First-principles data

| formula | space group | case | theory | remark | result |
|---|---|---|---|---|---|
| Hf4RuRh | P4/mmm | - | PBEsol+DMFT | - | max. long-lived d moment (PM state) 0.057 μ_B; max. d-shell μ_inst 1.456 μ_B; m*/m_band 1.034 |
| Fe2Ni | Immm | +2% biaxial strain in the (010) plane | PBEsol+DMFT | - | max. long-lived d moment (PM state) 1.736 μ_B; max. d-shell μ_inst 2.358 μ_B; m*/m_band 3.809 |
| LiLuPdGe | F-43m | - | PBEsol+DMFT | - | max. long-lived d moment (PM state) 0.028 μ_B; max. d-shell μ_inst 0.779 μ_B |
| HfRuRhIn | P4_2/mmc | - | PBEsol+DMFT | - | max. long-lived d moment (PM state) 0.035 μ_B; max. d-shell μ_inst 1.438 μ_B; m*/m_band 1.091 |
| Sr2CaRuO6 | I4/m | -2.4% biaxial strain in the (001) plane, other dimensions held | PBEsol+DMFT | - | max. long-lived d moment (PM state) 1.416 μ_B; max. d-shell μ_inst 2.076 μ_B |
| CV2 | P-3m1 | +1% biaxial strain in the (11-20) plane | PBEsol+DMFT | - | max. long-lived d moment (PM state) 0.121 μ_B; max. d-shell μ_inst 1.774 μ_B; m*/m_band 1.218 |
| Ta3Pd2 | I4/mmm | -3% biaxial strain in the (100) plane | PBEsol+DMFT | - | max. long-lived d moment (PM state) 0.000 μ_B; max. d-shell μ_inst 0.800 μ_B; m*/m_band 1.007 |
| MgCu2WN4 | I-42m | -3% uniaxial strain along [100] | PBEsol+DMFT | - | max. long-lived d moment (PM state) 0.025 μ_B; max. d-shell μ_inst 0.489 μ_B; m*/m_band 1.014 |
| Mn2RuZnC | P4/mmm | - | PBEsol+DMFT | not the ground state | max. long-lived d moment (PM state) 2.218 μ_B; max. d-shell μ_inst 2.750 μ_B |
| TaMn2Ga | P4/mmm | - | PBEsol+DMFT | - | max. long-lived d moment (PM state) 0.974 μ_B; max. d-shell μ_inst 2.106 μ_B; m*/m_band 2.246 |
| MnFe2Al3 | Cmmm | on the lattice of MnFe2Ga3 | PBEsol+DMFT | - | max. long-lived d moment (PM state) 2.517 μ_B; max. d-shell μ_inst 2.910 μ_B |
| Mn3Pt5 | P4/mmm | - | PBEsol+DMFT | not the ground state | max. long-lived d moment (PM state) 3.938 μ_B; max. d-shell μ_inst 4.047 μ_B |
| Tl2NbSCl5 | I4mm | - | PBEsol+DMFT | - | max. long-lived d moment (PM state) 0.000 μ_B; max. d-shell μ_inst 1.558 μ_B |
| Ti6O | P-31m | -1.2% biaxial strain in the (11-20) plane | PBEsol+DMFT | - | max. long-lived d moment (PM state) 0.123 μ_B; max. d-shell μ_inst 1.650 μ_B; m*/m_band 1.240 |
| AgMnTe2 | Cm | - | PBEsol+DMFT | - | max. long-lived d moment (PM state) 4.435 μ_B; max. d-shell μ_inst 4.509 μ_B |
| Zr2Fe3Ni | R-3m | - | PBEsol+DMFT | not the ground state | max. long-lived d moment (PM state) 0.967 μ_B; max. d-shell μ_inst 2.053 μ_B; m*/m_band 2.252 |
| Cs2CuF4 | I4/mmm | - | PBEsol+DMFT | - | max. long-lived d moment (PM state) 0.957 μ_B; max. d-shell μ_inst 0.980 μ_B |
| SrCo6As2 | P4/mmm | - | PBEsol+DMFT | - | max. long-lived d moment (PM state) 1.145 μ_B; max. d-shell μ_inst 1.683 μ_B; m*/m_band 2.509 |
| CaPdO3 | P6_3/mmc | at 8 GPa | PBEsol+DMFT | - | max. long-lived d moment (PM state) 0.000 μ_B; max. d-shell μ_inst 1.102 μ_B |
| Co7Pt | Fm-3m | +3% biaxial strain in the (001) plane | PBEsol+DMFT | - | max. long-lived d moment (PM state) 1.120 μ_B; max. d-shell μ_inst 1.734 μ_B; m*/m_band 2.681 |
| V2AlC MAX phase | P63/mmc | +0.75% biaxial strain in the (10-10) plane | PBEsol+DMFT | - | max. long-lived d moment (PM state) 0.154 μ_B; max. d-shell μ_inst 1.792 μ_B; m*/m_band 1.222 |
| ZrCoPtAl | F-43m | - | PBEsol+DMFT | - | max. long-lived d moment (PM state) 1.392 μ_B; max. d-shell μ_inst 1.728 μ_B |
| FeCu2 | Fmmm | +0.75% biaxial strain in the (001) plane | PBEsol+DMFT | not the ground state | max. long-lived d moment (PM state) 2.076 μ_B; max. d-shell μ_inst 2.465 μ_B |
| Nb2Co | P-3m1 | - | PBEsol+DMFT | - | max. long-lived d moment (PM state) 0.782 μ_B; max. d-shell μ_inst 1.755 μ_B; m*/m_band 2.039 |